formula, symmetry, system, method, remark, result
WN, Pm-3m, "O migration by the interstitial mechanism, at rest O takes a site of N and pushes that atom out, under 1 bar each of H2O and H2, as if the solution stayed dilute and no compound formed", r²SCAN+rVV10 + harmonic transition-state theory on rescaled r²SCAN geometries and vibrations, "not checked against measurements; the lowest interstitial has a host atom off its site, which may take a high barrier to reach; in the undisturbed crystal it would dissolve less, bind to vacancies much more strongly and perhaps move faster; one hop wasn't confirmed by a DFT saddle, so a barrier may be higher; a lower path may have been missed; reaching this path from the most stable site may cost more; beyond the dilute limit, so only a formal value", log10 of the permeability in atoms/(m s) (800 °C) -7.2
hafnium boride (HfB2), P6/mmm, "oxygen diffusing interstitially, fastest direction: [001], at 1 bar H2O and 1 bar H2, dilute limit, compound formation neglected", PBEsol + harmonic transition-state theory on rescaled r²SCAN geometries and vibrations, not checked against measurements, log10 of the permeability in atoms/(m s) (100 °C) -51.2; log10 of the permeability in atoms/(m s) (400 °C) -19.1; log10 of the permeability in atoms/(m s) (800 °C) -4.1
Pd, Fm-3m, "phosphorus diffusing interstitially, P_PH3 = P_H2 = 1 bar, hypothetical dilute solution with compound formation suppressed", RPBE + harmonic transition-state theory on rescaled r²SCAN geometries and vibrations, "not checked against measurements; run without spin, though r2SCAN would give the crystal moments; beyond the dilute limit, so only a formal value", log10 of the permeability in atoms/(m s) (100 °C) 21.5; log10 of the permeability in atoms/(m s) (400 °C) 22.4; log10 of the permeability in atoms/(m s) (800 °C) 23.0
titanium silicide (TiSi2), Cmcm, "chlorine diffusing interstitially, migration through the Si site with Cl kicking out its occupant, in the [001] direction of maximum diffusivity, HCl/H2 atmosphere at 1 bar per gas, extrapolated from infinite dilution without compound formation", r²SCAN + harmonic transition-state theory, "not checked against measurements; one hop wasn't confirmed by a DFT saddle, so a barrier may be higher; reaching this path from the most stable site may cost more", log10 of the permeability in atoms/(m s) (100 °C) -89.2; log10 of the permeability in atoms/(m s) (400 °C) -41.7; log10 of the permeability in atoms/(m s) (800 °C) -19.6